Simulation summary

tetragonal Cu2InBSe4 (I-4) / r2SCANh / high-frequency dielectric constant: 8.14 / lowest zone-centre optical mode frequency: 60 cm-1 / highest zone-centre phonon wavenumber with the longitudinal-optical (LO) correction: 551 cm-1